First-principles data

A surface O atom (bonded to 3 Hf, and to Hf of the adsorbate; 1.3 Å below the adsorbate-free surface's top heavy atom) beside reacted Hf(NMe2)4 (split into C6H18HfN3 (on Hf and O) and C2H7N (with H from the slab, with no bond to the surface)) on OH-terminated m-HfO2(-111) (terminal OH: 2.3 nm⁻², bridging OH: 2.3 nm⁻²) (coverage 0.76 per nm²) was studied in r2SCAN on r2SCAN+rVV10 geometries (remark: other products may be lower), where its Q_Bader of O (ground state) equals -1.37 e and its Bader charge of O with the core hole (hole charge included) equals -0.83 e.
A surface O atom (bonded to H and Zn, and to Zn of the adsorbate; accepting an H bond from O; 0.6 Å above the adsorbate-free surface's top heavy atom) beside the adsorbed product of the step O-ZnEt* + O3 → O-Zn(CH2CH2-OOOH)* (earlier: ZnEt2 binds at O-H and loses Et as C2H6) on hydroxylated wurtzite ZnO(0001), with 5.6 bridging OH per nm² (coverage 0.92 per nm²) was studied in r2SCAN on r2SCAN+rVV10 geometries (remark: the slab has an unscreened polarization field; the product may have lower forms), where its Q_Bader of O (ground state) equals -1.27 e and its Bader charge of O with the core hole (hole charge included) equals -0.81 e.